First-principles data

Mo2N in I41/amd, Ta migration by the interstitial mechanism by optB86b-vdW on r2SCAN geometries (remark: not checked against measurements; the host's order may not be its lowest; the perfect host can distort, which makes this less sure; the whole cell distorts, so it may depend on the cell's size; a lower, rearranged form of the interstitial may be missing) -> true interstitial energy above the ground-state configuration on a host lattice site 0.52 eV
Ti5Si3 in P63/mcm, Mo migration by the interstitial mechanism by RPBE on r2SCAN geometries (remark: not checked against measurements; a lower, disordered structure isn't counted) -> true interstitial energy above the ground-state configuration on a host lattice site 0.23 eV